First-principles data

Calculations on aluminum diffusing along a symmetric Σ3 (112)[1-10] tilt grain boundary in BCC molybdenum with GGA-PBEsol (remark: the same calculation in r2SCAN missed its lab check) yield a diffusion barrier of the Al_MoV_Mo pair along [1-10] of 1.43 eV and a diffusion barrier of the Al_MoV_Mo pair along [11-1] of 1.19 eV.